At the PW6B95-D3(BJ)//ωB97X-D3(BJ) level, the product complex of the gas-phase protolysis Ir(Me-amd)(CO)2 + HCOOH → Ir(HCOO)(CO)2 + HMe-amd (singlet; HMe-amd: N,N'-dimethylacetamidine, Me-amd: N,N'-dimethylacetamidinate) (remark: not checked against measurements) shows a 298 K enthalpy referenced to the isolated reactants of -83.7 kJ mol⁻¹.
At the DFT-PBEsol level, the band of the Si-H stretch of SiH bonded to Ge and two Si (one mode per cell) beside the reacting site before the step SiH2Cl2(g) → SiH2Cl* + Cl* (at two bonded surface atoms (bare Ge and bare Ge)) on otherwise H-covered Si(110) (1.3 nm² cell) (remark: not checked against measurements) shows an IR intensity per cell with the field normal to the surface of 6.7 km/mol.
At the DFT-r2SCAN level, a B-site vacancy adjacent to a Si-for-B substitution in cubic boron arsenide (F-43m, no. 216) (global-minimum configuration found for each charge state) (remark: the spin is unsure; not checked against measurements) shows a minimum principal component of the elastic dipole tensor for q = 0 (positive = expansive) of 6.6 eV, a median of the three elastic dipole tensor eigenvalues for the defect with charge 0 (positive when the crystal tends to expand) of 7.8 eV and a P_1 in the 0 charge state (elastic dipole principal values ordered P_1 ≥ P_2 ≥ P_3, positive for dilatation of the crystal) of 16.0 eV.
At the DFT-PBEsol level, the band of the O-H stretch of OH bonded to Si (3 modes per cell) at the reacting site before the step O-H* + MoO2Cl2 → O-MoO2Cl* + HCl on Si0.5Ge0.5(100) with every dimer's Si capped by OH and its Ge by H, the OH groups on alternate sides of the row (A_cell = 1.2 nm²) (remark: not checked against measurements; one random arrangement of the alloy; rough, from few k-points) shows an IR intensity per cell summed over both in-plane directions of 220 km/mol.
At the r²SCAN with half a core hole level, an O atom (neighbours Zn at 1.89 Å (which has 5 O), Ga at 1.92 Å (4 O), Zn at 1.97 Å (4 O), In at 2.45 Å (6 O); 3.93 Å from the defect) at an O vacancy (charge +2; the missing O was bonded to 2 In, 1 Ga and 1 Zn; nearest metals In at 2.2 Å, Ga at 2.3 Å, In at 2.3 Å, Zn at 2.9 Å and Zn at 3.4 Å) in amorphous In-Ga-Zn oxide (In:Ga:Zn = 2:1:3) (1 eV broadening, energy scale calibrated to ZnO's measured peak) (remark: such values missed their lab check; a learned potential made the glass; includes a lasting rearrangement of the glass) shows a X-ray absorption onset E_onset at the O K edge (0.25 Mb criterion) of 531.61 eV, an O K-edge XAS centroid (528–548 eV) of 539.04 eV, a 1st peak energy in O K-XANES (of 3 peaks) of 533.1 eV, an energy of the 2nd of 3 peaks in the O K-edge XANES of 537.4 eV and an energy of the 3rd of 3 peaks in the O K-edge XAS spectrum of 543.7 eV.
According to rev-vdW-DF2, the band of the umbrella of CH3 bonded to N (6 modes per cell) at the reacting site after the step N-H* + Hf(NMe2)4 → N-Hf(NMe2)3* + HNMe2 on amorphous Si3N4 surface terminated with 4.3 NH2 and 4.3 NH groups per nm² (A_cell = 1.2 nm²) (remark: such values missed their lab check in r2SCAN+rVV10; one small patch, and a learned potential made the glass; the product may have lower forms) has an intensity-weighted centroid of the harmonic frequencies of 1401 cm^-1.
At the binary-encounter-Bethe (BEB) theory on Hartree-Fock orbitals with an ωB97M-V threshold level, gaseous CFBr3 (name: tribromofluoromethane) (remark: this method missed its lab check) shows a maximum total electron ionization cross section σ_max of 13.4 Å².
At the ωB97M-V//r²SCAN+rVV10 level, the reaction SbH3(g) → SbH2* + H* (dissociative adsorption; SbH2 goes to the Ga atom and H to the As atom) at two bonded surface atoms (bare Ga and bare As) on clean GaAs(110) (1.35 nm² cell) (remark: not checked against measurements) shows an adsorption energy of the reactant before it reacts (negative values mean binding) of -0.69 eV, an E_rxn (product vs. separated reactants) of -0.44 eV and a ΔE_rxn from the separated reactants to the product, at the most favourable site found of -1.03 eV.